Computed values

When the AuGd(010) surface (Cmcm, no. 63) is calculated with RPBE, the adsorption energy of atomic hydrogen at the GGA-RPBE level is -0.36 eV, the OH adsorption energy using the revised PBE functional of Hammer, Hansen and Nørskov is -1.75 eV and the RPBE adsorption energy of H relative to that of OH is 1.39 eV.

When the In7Pt3(111) surface (Im-3m, no. 229) is calculated with RPBE, the adsorption energy of atomic hydrogen at the GGA-RPBE level is 0.06 eV, the CH3 adsorption energy using the revised PBE functional of Hammer, Hansen and Nørskov is 1.19 eV and the RPBE adsorption energy of H relative to that of CH3 is -1.13 eV.

We ran RPBE on AlPd6 (R-3m, no. 166) and found that its adsorption energy of atomic hydrogen at the GGA-RPBE level is -0.25 eV.

We ran RPBE on the (100) surface of Sm3InN (Pm-3m) and found that its adsorption energy of atomic hydrogen at the GGA-RPBE level is -0.63 eV.

We ran RPBE on the Ga2NiNd(131) surface (Cmmm, no. 65) and found that its adsorption energy of atomic hydrogen at the GGA-RPBE level is -0.35 eV, its adsorption energy of atomic sulfur at the GGA-RPBE level is -2.03 eV and its RPBE adsorption energy difference E_ads(H) − E_ads(S) is 1.68 eV.

When the Ruddlesden-Popper Fe2Sr3O6(001) surface (I4/mmm, no. 139) is calculated with RPBE, the adsorption energy of atomic hydrogen at the GGA-RPBE level is -0.24 eV.

When the ordered NiIn0.2Al0.8(001) surface (P4/mmm, no. 123) is calculated with RPBE, the adsorption energy of atomic hydrogen at the GGA-RPBE level is 0.04 eV.

When the (510) surface of Mn3Pt7 (C2/m) is calculated with RPBE, the adsorption energy of atomic hydrogen at the GGA-RPBE level is -0.37 eV, the CH3 adsorption energy using the revised PBE functional of Hammer, Hansen and Nørskov is 0.74 eV and the RPBE adsorption energy of H relative to that of CH3 is -1.10 eV.

When the Mn2LaGe2(103) surface (I4/mmm, no. 139) is calculated with RPBE, the adsorption energy of atomic hydrogen at the GGA-RPBE level is 0.03 eV, the adsorption energy of atomic nitrogen at the GGA-RPBE level is 0.17 eV and the RPBE adsorption energy difference E_ads(H) − E_ads(N) is -0.144 eV.

We ran RPBE on the SnAu9(31-1) surface (C2/m, no. 12) and found that its adsorption energy of atomic hydrogen at the GGA-RPBE level is 0.24 eV, its OH adsorption energy using the revised PBE functional of Hammer, Hansen and Nørskov is 0.50 eV and its RPBE adsorption energy of H relative to that of OH is -0.26 eV.

When the θ-TaN(10-10) surface is calculated with RPBE, the adsorption energy of atomic hydrogen at the GGA-RPBE level is -1.101 eV.

We ran RPBE on the Ta4C3N(001) surface (Pm-3m, no. 221) (slab: large) and found that its adsorption energy of atomic hydrogen at the GGA-RPBE level is -0.18 eV.

We ran RPBE on the SnCdSbAs(010) surface (Cc, no. 9) and found that its adsorption energy of atomic hydrogen at the GGA-RPBE level is 0.03 eV, its CH3 adsorption energy using the revised PBE functional of Hammer, Hansen and Nørskov is 0.71 eV and its RPBE adsorption energy of H relative to that of CH3 is -0.68 eV.

We ran RPBE on the cubic TiC(100) surface and found that its adsorption energy of atomic hydrogen at the GGA-RPBE level is -0.39 eV.

We ran RPBE on the Pt17La8Sb14(101) surface (I4cm, no. 108) and found that its adsorption energy of atomic hydrogen at the GGA-RPBE level is -0.37 eV.

When the (001) surface of Hf4TaN4 (I4/m) is calculated with RPBE, the adsorption energy of atomic hydrogen at the GGA-RPBE level is -0.335 eV.

When W4Ta3 (I4/mmm, no. 139) (slab: large) is calculated with RPBE, the adsorption energy of atomic hydrogen at the GGA-RPBE level is -0.86 eV, the OH adsorption energy using the revised PBE functional of Hammer, Hansen and Nørskov is -1.312 eV and the RPBE adsorption energy of H relative to that of OH is 0.45 eV.

When the CaBe2Ge2-type Ni2ThP2(112) surface is calculated with RPBE, the adsorption energy of atomic hydrogen at the GGA-RPBE level is -0.322 eV, the CO adsorption energy using the revised PBE functional of Hammer, Hansen and Nørskov is -1.05 eV and the RPBE adsorption energy of H relative to that of CO is 0.73 eV.

We ran RPBE on the (0001) surface of InP3 (R-3m) and found that its adsorption energy of atomic hydrogen at the GGA-RPBE level is -0.04 eV, its adsorption energy of atomic sulfur at the GGA-RPBE level is 0.22 eV and its RPBE adsorption energy difference E_ads(H) − E_ads(S) is -0.26 eV.

When the (001) surface of KMgAs (P4/nmm) is calculated with RPBE (remark: relaxed again to a volume 9% larger than its try's), the adsorption energy of atomic hydrogen at the GGA-RPBE level is 1.25 eV.

When the TaZrSb(110) surface (I4/mmm, no. 139) (slab: large) is calculated with RPBE, the adsorption energy of atomic hydrogen at the GGA-RPBE level is -1.208 eV.

When the PdBa2Ge3(111) surface (Fmmm, no. 69) is calculated with RPBE, the adsorption energy of atomic hydrogen at the GGA-RPBE level is -0.07 eV, the adsorption energy of atomic nitrogen at the GGA-RPBE level is 0.37 eV and the RPBE adsorption energy difference E_ads(H) − E_ads(N) is -0.441 eV.

When the CoBaO2(010) surface (Cmcm, no. 63) is calculated with RPBE, the adsorption energy of atomic hydrogen at the GGA-RPBE level is 0.07 eV, the adsorption energy of atomic oxygen at the GGA-RPBE level is 0.93 eV and the RPBE adsorption energy difference E_ads(H) − E_ads(O) is -0.86 eV.

We ran RPBE on the IrO3(11-20) surface (R-3c, no. 167) (remark: relaxed again to a volume 8% larger than its try's) and found that its adsorption energy of atomic hydrogen at the GGA-RPBE level is -1.18 eV.

When the HfNi2Sb(10-12) surface (P63/mmc, no. 194) (slab: large) is calculated with RPBE, the adsorption energy of atomic hydrogen at the GGA-RPBE level is -0.38 eV, the adsorption energy of atomic sulfur at the GGA-RPBE level is -1.86 eV and the RPBE adsorption energy difference E_ads(H) − E_ads(S) is 1.48 eV.

When the RuTcZr2(110) surface (Fm-3m, no. 225) is calculated with RPBE, the adsorption energy of atomic hydrogen at the GGA-RPBE level is -0.942 eV.

We ran RPBE on the (110) surface of NbSe4 (P4/mcc) and found that its adsorption energy of atomic hydrogen at the GGA-RPBE level is -0.13 eV.

When the (10-1) surface of Ca2Pd9Ge3 (C2/c) is calculated with RPBE, the adsorption energy of atomic hydrogen at the GGA-RPBE level is -0.34 eV.

When the Ga4Nb5(10-10) surface (P63/mcm, no. 193) is calculated with RPBE, the adsorption energy of atomic hydrogen at the GGA-RPBE level is -1.09 eV, the adsorption energy of atomic nitrogen at the GGA-RPBE level is -2.28 eV and the RPBE adsorption energy difference E_ads(H) − E_ads(N) is 1.187 eV.

We ran RPBE on the Ni5Mn(131) surface (Cmmm, no. 65) and found that its adsorption energy of atomic hydrogen at the GGA-RPBE level is -0.45 eV, its adsorption energy of atomic nitrogen at the GGA-RPBE level is -0.03 eV and its RPBE adsorption energy difference E_ads(H) − E_ads(N) is -0.427 eV.

We ran RPBE on the Ti4GaN3(10-10) surface (P63/mmc, no. 194) and found that its adsorption energy of atomic hydrogen at the GGA-RPBE level is -0.44 eV.

We ran RPBE on the Bi2Tl4Cs(100) surface (P42/mnm, no. 136) (remark: relaxed again to an a axis 6% longer than its try's) and found that its adsorption energy of atomic hydrogen at the GGA-RPBE level is 0.25 eV.